DFT results

r²SCAN on HSE06 geometries predicts that the point defect Ta(Al) in wurtzite aluminium nitride (charge +1, spin 1/2, about Cs symmetry, nucleus: N with 3 Al at 1.91 Å and 1 Ta at 2.08 Å, 2.08 Å from the atom with the most spin) has a ¹⁴N nuclear quadrupole coupling constant of -0.49 MHz and a Voronoi spin population of the atom of 0.060 electrons.